DFT results

1. clean (100)-oriented TiN surface, reaction 2 PC6H6O3* → PC6H6O2* + PC6H5O3* + HO* at a full inhibitor layer of phenylphosphonic acid (bound by PhPO3H2 → PC6H6O3* + ½ H2; 4.5 per nm²), simulation cell cross-section 1.78 nm²: transition-state theory on optB88-vdW//r2SCAN+rVV10 (remark: r2SCAN+rVV10 missed its lab check on layers' densities and losses; a higher saddle may lie on the way; other bonds change too; with estimated vibrations) Arrhenius parameter E_a for the forward rate constant at 250 °C 1.62 eV, log10[k₊ (s⁻¹)] for the forward reaction at 250 °C -1.3, lg(r_f / s⁻¹) per site, reverse reaction excluded, T = 250 °C -1.3
2. monoclinic HfO₂(1̄11) hydroxylated to 2.3 OH/nm² at terminal sites and 2.3 OH/nm² at bridging sites, reaction BuSH → SBu* + H* (by S-H scission; BuSH = butanethiol), in-plane cell area 1.31 nm², pressure of the gas 10 Pa: transition-state theory on rev-vdW-DF2//r2SCAN+rVV10 (remark: this method missed its lab check on sticking probabilities; the product can fall back, so it assumes a further step that takes 1 s; with estimated vibrations) log10 of the net rate per site in s⁻¹ at 150 °C, ignoring competing reactions -3.1, log10 of the net rate per site in s⁻¹ at 250 °C, ignoring competing reactions -5.2, log10 of the net rate per site in s⁻¹ at 350 °C, ignoring competing reactions -6.7, log10 of the net rate per site in s⁻¹ at 450 °C, ignoring competing reactions -7.7
3. bare W(110), HfCl4 adsorbed on a full inhibitor layer of (tert-butyl)(dimethylamino)dimethylsilane (bound by SiMe2(tBu)(NMe2) → SiC8H20N* + ½ H2; 2.0 per nm²), less one molecule per cell,, 1.48 nm² cell: optB88-vdW//r2SCAN+rVV10 (remark: not checked against measurements) molecular ΔE_ads (negative for binding) -3.09 eV
4. amorphous SiO₂ film surface with an areal OH density of 4.1/nm², reaction [C8H17O3P]H* + Ru(EtCp)2 → [C8H17O3P]Ru(EtCp)* + EtCpH (Ru(EtCp)2 = bis(ethylcyclopentadienyl)ruthenium) at a full inhibitor layer of octylphosphonic acid (bound by OctPO3H2 + OH* → PC8H18O3* + H2O; 4.1 per nm²), less one molecule per cell,, simulation cell cross-section 1.45 nm²: optB88-vdW//r2SCAN+rVV10 (remark: not checked against measurements; one patch of a glass that a learned potential made; the reference layer relaxed to a lower form; the slab has a lower form) ΔE_r for forming the adsorbed products from the non-interacting reactants 1.45 eV
5. clean (111) facet of Cu, reaction [C4H9S]* + HfCp(OMe)3 → OMe* + [C4H9S]Hf(C5H5)(OMe)2 (HfCp(OMe)3 = (cyclopentadienyl)trimethoxohafnium) at a full inhibitor layer of butanethiol (bound by BuSH → C4H9S* + ½ H2; 6.1 per nm²), in-plane cell area 1.48 nm², pressure of the gas 10 Pa: transition-state theory on optB88-vdW//r2SCAN+rVV10 (remark: not checked against measurements; a surface atom is drawn up, over an unknown barrier; an inhibitor lifts off the surface, over an unknown barrier; from a constrained structure, not a true saddle; with estimated vibrations) Arrhenius activation energy of the reaction from the adsorbed state at 250 °C 3.33 eV, log10(k/s⁻¹) from the adsorbed state at 250 °C -21.6, log10 of the reaction probability per impingement at T = 250 °C -35.1
6. clean (101̄0) facet of Ru, reaction MoOCl4 → MoOCl3* + Cl*, simulation cell cross-section 0.92 nm²: r2SCAN+rVV10 (remark: other bonds change too; r2SCAN+rVV10's magnetism here may be an artefact) Bader net atomic charge of the reacting Mo at the saddle point 1.53 e, Bader net atomic charge of the reacting Cl at the saddle point -0.47 e